## gas-phase dissociative ionization e⁻ + BMe2(NMe2) → BMe2 + NMe2⁺ (rearranged) + 2 e⁻
CCSD(T)//ωB97X-D3(BJ) results
remark: not checked against measurements
minimum energy thermochemically required for the reaction at 0 K: 11.07 eV

## the gas-phase dissociative ionization e⁻ + IrCp(vtms) → Ir(vtms)⁺ (rearranged) + Cp + 2 e⁻, vtms: vinyltrimethylsilane
r2SCAN-D4//ωB97X-D3(BJ) results
remark: not checked against measurements
minimum energy thermochemically required for the reaction at 0 K: 9.84 eV

## gas-phase ion-pair formation e⁻ + CrCp(CO)2(NO) → CrCp(CO)(NO)⁻ + CO⁺ + e⁻
B2GP-PLYP-D3(BJ)//ωB97X-D3(BJ) results
remark: not checked against measurements; the double hybrid and the other functionals disagree
minimum energy thermochemically required for the reaction at 0 K: 17.07 eV

## the gas-phase dissociative ionization e⁻ + RhCp(vtms)(CO) → RhCp(CO)⁺ + SiMe3(vinyl) + 2 e⁻, vtms: vinyltrimethylsilane
r2SCAN-D4//ωB97X-D3(BJ) results
remark: not checked against measurements
minimum energy thermochemically required for the reaction at 0 K: 9.03 eV